DFT results

[DFT (r2SCAN)] CsPO3 [Pnma]: energy above the hull (EAH) = 13 meV per atom, cohesive energy per atom = 4.96 eV/atom, ρ_calc = 3.55 g/cc
[DFT (r2SCAN)] La2Ag3Au [Pmm2]: shear elastic modulus = 16.8 GPa, Young's modulus E = 46.4 GPa, Poisson ratio (ν) = 0.38, ρ_calc = 8.97 g/cc, hydrostatic bulk modulus = 58.9 GPa, A^U = 0.68
[r²SCAN+rVV10] W2TeSe2S [P3m1]: W–S nearest-neighbor distance = 2.44 Å, W–Se nearest-neighbor distance = 2.53 Å, W–Te nearest-neighbor distance = 2.69 Å
[DFT (r2SCAN)] Pd8In2Sb [C2/m]: Sb 5s electron count per atom (filled states) = 1.5, EF-referenced center of mass of the occupied Sb 5s partial DOS = -10.32 eV, Sb 5p electron count per atom (filled states) = 3.1, EF-referenced center of mass of the occupied Sb 5p partial DOS = -4.60 eV